Calculated properties

compound, system, method, remark, result
clean TiN(100), "reaction SiMe3(OMe) → SiMe3* + OMe* (SiMe3(OMe) = methoxytrimethylsilane), at a gas pressure of 10 Pa, in a 1.16 nm² simulation cell", transition-state theory on rev-vdW-DF2//r²SCAN+rVV10, "this method missed its lab check on sticking probabilities; a higher saddle may lie on the way; no saddle was found; the path is probably at a poor site; the product can fall back, so it assumes a further step that takes 1 s", "log10 of the net turnover frequency in s⁻¹ at 150 °C, neglecting competing reactions -9.1; log10 of the net turnover frequency in s⁻¹ at 250 °C, neglecting competing reactions -10.2; log10 of the net turnover frequency in s⁻¹ at 350 °C, neglecting competing reactions -10.9; log10 of the net turnover frequency in s⁻¹ at 450 °C, neglecting competing reactions -11.4"
amorphous SiO2 with 4.1 OH per nm², "reaction [C2H3O2]* + Ru(chd)(CO)3 → [C2H3O2]Ru(chd)(CO)2* + CO (Ru(chd)(CO)3 = tricarbonyl(1,3-cyclohexadiene)ruthenium) at a full inhibitor layer of acetic acid (bound by AcOH + OH* → C2H3O2* + H2O; 3.4 per nm²), 1.45 nm² cell, gas at 10 Pa", transition-state theory on ωB97M-V//r²SCAN+rVV10, "not checked against measurements; from a constrained structure, not a true saddle; one patch of a glass that a learned potential made; the slab has a lower form; with estimated vibrations", "log10 of the net turnover frequency in s⁻¹ at 150 °C, neglecting competing reactions -11.8; log10 of the net turnover frequency in s⁻¹ at 250 °C, neglecting competing reactions -9.6; log10 of the net turnover frequency in s⁻¹ at 350 °C, neglecting competing reactions -8.1"
bare copper(111), "reaction HfCp(NMe2)3 → Hf(C5H5)(NMe2)2* + NMe2* (HfCp(NMe2)3 = (cyclopentadienyl)tris(dimethylamido)hafnium) at a full inhibitor layer of butanethiol (bound by BuSH → C4H9S* + ½ H2; 6.1 per nm²), less one molecule per cell,, at a gas pressure of 10 Pa, in a 1.48 nm² simulation cell", transition-state theory on r²SCAN+rVV10, "not checked against measurements; a surface atom is drawn up, over an unknown barrier; from a constrained structure, not a true saddle; its electronic state is in doubt; the final products' energy is unknown; with estimated vibrations", "log10 of the net turnover frequency in s⁻¹ at 150 °C, neglecting competing reactions -47.2; log10 of the net turnover frequency in s⁻¹ at 250 °C, neglecting competing reactions -39.2; log10 of the net turnover frequency in s⁻¹ at 350 °C, neglecting competing reactions -33.8"
a-Al2O3 with an OH site density of 7.2 sites/nm², "reaction [C2H3O2]* + Mo(MeCp)(CO)2(NO) → [C2H3O2]Mo(MeCp)(CO)(NO)* + CO (Mo(MeCp)(CO)2(NO) = dicarbonyl(methylcyclopentadienyl)(nitrosyl)molybdenum) at a full inhibitor layer of acetic acid (bound by AcOH + OH* → C2H3O2* + H2O; 5.4 per nm²), less one molecule per cell,, at a gas pressure of 10 Pa, in a 1.11 nm² simulation cell", transition-state theory on rev-vdW-DF2//r²SCAN+rVV10, not checked against measurements; an unconfirmed saddle; one patch of a glass that a learned potential made; the reference layer relaxed to a lower form; the slab has a lower form; with estimated vibrations, "log10 of the net turnover frequency in s⁻¹ at 150 °C, neglecting competing reactions -14.9; log10 of the net turnover frequency in s⁻¹ at 250 °C, neglecting competing reactions -12.3; log10 of the net turnover frequency in s⁻¹ at 350 °C, neglecting competing reactions -10.5"
amorphous HfO2 with 6.7 OH per nm², "reaction AsH3 → AsH2* + H* (with the H going to the surface's O), 1.19 nm² cell, gas at 10 Pa", transition-state theory on ωB97M-V//r²SCAN+rVV10, "r2SCAN+rVV10 missed its lab check on sticking probabilities; a by-product's leaving isn't counted; one patch of a glass that a learned potential made; other bonds change too; the product can fall back, so it assumes a further step that takes 1 s", "log10 of the net turnover frequency in s⁻¹ at 150 °C, neglecting competing reactions -15.1; log10 of the net turnover frequency in s⁻¹ at 250 °C, neglecting competing reactions -14.5; log10 of the net turnover frequency in s⁻¹ at 350 °C, neglecting competing reactions -14.1; log10 of the net turnover frequency in s⁻¹ at 450 °C, neglecting competing reactions -13.7"
bare ruthenium(0001), "reaction Hf(NMe2)4 → Hf(NMe2)3* + NMe2* (Hf(NMe2)4 = tetrakis(dimethylamido)hafnium) at a full inhibitor layer of 1,2,4-triazole (bound by triazole → C2H3N3*; 3.8 per nm²), less one molecule per cell,, at a gas pressure of 10 Pa, in a 1.57 nm² simulation cell", transition-state theory on r²SCAN+rVV10, "not checked against measurements; from a constrained structure, not a true saddle; the inhibitors move aside, over an unknown barrier; the product can fall back, so it assumes a further step that takes 1 s; the rate leaves out the wait in a deeper state, so may be far too fast; the top may be a constrained point on the way into the layer; with estimated vibrations", "log10 of the net turnover frequency in s⁻¹ at 150 °C, neglecting competing reactions 4.1; log10 of the net turnover frequency in s⁻¹ at 250 °C, neglecting competing reactions 1.7; log10 of the net turnover frequency in s⁻¹ at 350 °C, neglecting competing reactions -1.8"
amorphous Si3N4 with surface densities of 4.3 NH2 and 4.3 NH per nm², "reaction [CHO2]* + Mo(CO)6 → [CHO2]Mo(CO)5* + CO at a full inhibitor layer of HCOOH (bound by HCOOH + NH2* → CHO2* + NH3; 4.3 per nm²), less one molecule per cell,, at a gas pressure of 10 Pa, in a 1.16 nm² simulation cell", transition-state theory on HSE06-D3(BJ)//r²SCAN+rVV10, not checked against measurements; its edge-sharing tetrahedra may be unusually reactive; one patch of a glass that a learned potential made; the slab has a lower form; with estimated vibrations, "log10 of the net turnover frequency in s⁻¹ at 150 °C, neglecting competing reactions -7.2; log10 of the net turnover frequency in s⁻¹ at 250 °C, neglecting competing reactions -5.7; log10 of the net turnover frequency in s⁻¹ at 350 °C, neglecting competing reactions -4.7"
bare tungsten(110), "reaction Mo(NtBu)2(NMe2)2 → Mo(NtBu)(NMe2)2* + NtBu* (Mo(NtBu)2(NMe2)2 = bis(tert-butylimido)bis(dimethylamido)molybdenum) at a full inhibitor layer of trimethoxy(propyl)silane (bound by Si(nPr)(OMe)3 → SiC5H13O2* + CH2O* + ½ H2; 2.0 per nm²), at a gas pressure of 10 Pa, in a 1.48 nm² simulation cell", transition-state theory on rev-vdW-DF2//r²SCAN+rVV10, "not checked against measurements; from a constrained structure, not a true saddle; its electronic state is in doubt; the final products' energy is unknown; with estimated vibrations", "log10 of the net turnover frequency in s⁻¹ at 150 °C, neglecting competing reactions -95.4; log10 of the net turnover frequency in s⁻¹ at 250 °C, neglecting competing reactions -78.4; log10 of the net turnover frequency in s⁻¹ at 350 °C, neglecting competing reactions -66.9"